First-principles data

[RPBE on rescaled r²SCAN geometries] RuAl (space group Pm-3m), free-standing 1.9 nm thick (110) film, 9 atomic layers, with 7.9 N atoms/nm² adsorbed in an ordered layer on the top face, 300 K, current along [1-10] (remark: not checked against measurements): Sharvin conductance per width GSh/W at a Fermi-level offset of -0.2 eV = 19.6 G₀/nm, Sharvin conductance per width GSh/W at a Fermi-level offset of -0.1 eV = 19.1 G₀/nm, Sharvin conductance per width GSh/W at a Fermi-level offset of +0.1 eV = 15.1 G₀/nm, Sharvin conductance per width GSh/W at a Fermi-level offset of +0.2 eV = 12.9 G₀/nm
[r²SCAN] Al3Sc (space group Pm-3m), free-standing 1.89 nm thick (111) film, 8 atomic layers, with 3.5 N atoms/nm² adsorbed in an ordered layer on the top face, 300 K, current along [1-21] (remark: not checked against measurements): ballistic conductance normalised to width = 8.32 G₀/nm, ballistic conductance per unit cross-sectional area = 0.342 ×10¹⁵ S/m², (G_bal/A)/(G_bal/A)_bulk = 0.607, relative conductivity σ/σ_bulk (constant-τ approximation, same τ for both) = 0.316, ballistic conductance ratio G/G_clean (same crystallographic direction) = 0.903
[RPBE on rescaled r²SCAN geometries] copper (space group Fm-3m), free-standing (111) nanofilm (thickness 1.45 nm), [1-21] transport, 7 ML slab, 300 K (remark: not checked against measurements): ballistic conductance normalised to width = 20.5 G₀/nm, ballistic conductance per unit cross-sectional area = 1.07 ×10¹⁵ S/m², (G_bal/A)/(G_bal/A)_bulk = 0.999, relative conductivity σ/σ_bulk (constant-τ approximation, same τ for both) = 0.969
[PBEsol on rescaled r²SCAN geometries] TiSi2 (space group Fddd), free-standing 2.98 nm thick (001) film, with a the shortest axis and c the longest, 14 atomic layers, 300 K, current along [100] (remark: not checked against measurements): Sharvin conductance per width GSh/W at a Fermi-level offset of -0.2 eV = 24.8 G₀/nm, Sharvin conductance per width GSh/W at a Fermi-level offset of -0.1 eV = 23.0 G₀/nm, Sharvin conductance per width GSh/W at a Fermi-level offset of +0.1 eV = 20.7 G₀/nm, Sharvin conductance per width GSh/W at a Fermi-level offset of +0.2 eV = 21.4 G₀/nm
[PBEsol on rescaled r²SCAN geometries] molybdenum phosphide (space group P-6m2), free-standing (0001) nanofilm (thickness 1.75 nm), 11 atomic layers, P-terminated on both sides, T = 300 K, transport along [11-20] (remark: not checked against measurements): ballistic conductance normalised to width = 11.8 G₀/nm, ballistic conductance per unit cross-sectional area = 0.527 ×10¹⁵ S/m², (G_bal/A)/(G_bal/A)_bulk = 0.840, relative conductivity σ/σ_bulk (constant-τ approximation, same τ for both) = 0.524
[PBEsol + non-self-consistent spin-orbit coupling on rescaled r²SCAN geometries] rhodium (space group Fm-3m), free-standing (100) nanofilm (thickness 3.04 nm), [001] transport, 16 ML slab, 300 K (remark: not checked against measurements): Sharvin conductance per width GSh/W at a Fermi-level offset of -0.2 eV = 69.3 G₀/nm, Sharvin conductance per width GSh/W at a Fermi-level offset of -0.1 eV = 70.4 G₀/nm, Sharvin conductance per width GSh/W at a Fermi-level offset of +0.1 eV = 70.8 G₀/nm, Sharvin conductance per width GSh/W at a Fermi-level offset of +0.2 eV = 72.3 G₀/nm
[RPBE on rescaled r²SCAN geometries] iridium (space group Fm-3m), free-standing (111) nanofilm (thickness 0.67 nm), 3 layers of atoms, upper face decorated with ordered fluorine adatoms (7.8 nm⁻²), J ∥ [10-1], T = 300 K (remark: not checked against measurements): Sharvin conductance per width GSh/W at a Fermi-level offset of -0.2 eV = 14.0 G₀/nm, Sharvin conductance per width GSh/W at a Fermi-level offset of -0.1 eV = 14.0 G₀/nm, Sharvin conductance per width GSh/W at a Fermi-level offset of +0.1 eV = 14.1 G₀/nm, Sharvin conductance per width GSh/W at a Fermi-level offset of +0.2 eV = 13.8 G₀/nm
[PBEsol on rescaled r²SCAN geometries] NiSi (space group Pnma), free-standing 0.67 nm thick (010) film, 4 atomic layers, with 3.5 N atoms/nm² adsorbed in an ordered layer on the top face, 300 K, current along [100] (remark: not checked against measurements): Sharvin conductance per width GSh/W at a Fermi-level offset of -0.2 eV = 3.43 G₀/nm, Sharvin conductance per width GSh/W at a Fermi-level offset of -0.1 eV = 3.48 G₀/nm, Sharvin conductance per width GSh/W at a Fermi-level offset of +0.1 eV = 3.78 G₀/nm, Sharvin conductance per width GSh/W at a Fermi-level offset of +0.2 eV = 3.45 G₀/nm